Calculated properties

formula; space group; theory; 3p-projected electron count per Cl site in the occupied bands; band center ε_3p − E_VBM of occupied Cl states [eV]; 2p-projected electron count per F site in the occupied bands; band center ε_2p − E_VBM of occupied F states [eV]
Tl3IClF; P21/m; r2SCAN+rVV10; 5.4; -2.17; 5.6; -3.31